First-principles data

N substituting for O close to the interface between amorphous Al₂O₃ and bixbyite In₂O₃(001) (0.1 Å into the bixbyite In2O3 from interface 1) was studied in TASK (remark: one site in one model; the same calculation in HSE06 missed its lab check), where its thermodynamic charge transition level ε(0/-1) above the valence-band maximum of bixbyite In₂O₃ equals 1.14 eV.